[HSE06-D3(BJ)//r2SCAN+rVV10] amorphous SiO2 with 4.1×10¹⁴ OH/cm², reaction O-[C5H13O2Si]* + HfCp(NMe2)3 → O-Hf(C5H5)(NMe2)2* + [C5H13O2Si]NMe2 (HfCp(NMe2)3 = (cyclopentadienyl)tris(dimethylamido)hafnium) at a full inhibitor layer of trimethoxy(propyl)silane (bound by Si(nPr)(OMe)3 + H* → SiC5H13O2* + CH4O; 2.8 per nm²), less one molecule per cell,, 1.45 nm² of surface per supercell (remark: not checked against measurements; an unconfirmed saddle; one patch of a glass that a learned potential made; the slab has a lower form): E_TS − E(separated reactants) = 1.78 eV, activation barrier from the adsorbed state = 2.74 eV
[rev-vdW-DF2] atomic Br adsorbed on Si-terminated TaSi2(10-12) (remark: this method missed its lab check): adsorption energy ΔE_ads (exothermic negative) = -3.16 eV, E_form using HBr gas and H2 gas as references = -1.48 eV
[HSE06-D3(BJ)//r2SCAN+rVV10] otherwise clean Si (001)-2×1 surface with +3.0% in-plane lattice strain, reaction GeH3* → GeH2* + H* (decomposition of an adsorbed fragment; the group's H moves to a surface Si atom that is two bonds from its site, and its Ge atom bonds to a surface Si atom that is bonded to its site) at the two atoms of one dimer (Si-GeH3 and Si-H), slab model with a 2.51 nm² lateral cell (remark: not checked against measurements; a bare dimer is flat rather than buckled in some state; on this stretched face a flat dimer may be lower; the path was followed in a higher electronic state): reaction energy (negative = exothermic) = -0.22 eV
[rev-vdW-DF2] HF adsorbed on Ir(211) precovered with 3.7 N per nm², 1.09 nm² cell (remark: this method missed its lab check on clean surfaces): adsorption energy ΔE_ads (exothermic negative) = -0.31 eV, adsorption energy relative to that on the clean surface (positive = destabilized) = -0.03 eV